Q: What does PBEsol on rescaled r2SCAN geometries give for one additional Ar atom incorporated in an amorphous WN matrix (mean over cells, most stable site half filled in equilibrium with ideal Ar gas) (remark: not checked against measurements; a most stable site has a host atom moved to another place, and a lower one may have been missed; a learned potential made the glass)?
A: The log₁₀(p/bar) of the gas at 25 °C is 66.7, the log₁₀(p/bar) of the gas at 100 °C is 54.6 and the log₁₀(p/bar) of the gas at 400 °C is 33.2.

Q: What does RPBE on rescaled r2SCAN geometries give for one additional O atom incorporated in an amorphous Pd80Si20 matrix (mean over supercells, 50 % occupancy of the lowest-energy site vs. ideal triplet O2 gas) (remark: not checked against measurements; a learned potential made the glass)?
A: The log₁₀(p/bar) of the gas at 25 °C is -4.1, the log₁₀(p/bar) of the gas at 100 °C is -1.5 and the log₁₀(p/bar) of the gas at 400 °C is 3.0.